Calculated properties

compound	case	method	HOMO level [eV]	LUMO eigenvalue (state may have diffuse character) [eV]	continuum solvation energy [kJ/mol]	dipole moment about the center of mass [D]
hydrated C7H5N2⁻ ion in solution	singlet; ligand, in any protonation state: benzimidazole	ωB97M-V/SMD//B3LYP-D4 with no outer waters	-7.773	1.339	-243.6	5.14
monocation [CaF(H2O)7]⁺ in water solution	eight-coordinate dodecahedral, singlet spin state	ωB97M-V/SMD//B3LYP-D4 with no outer waters	-11.602	0.392	-321.2	9.67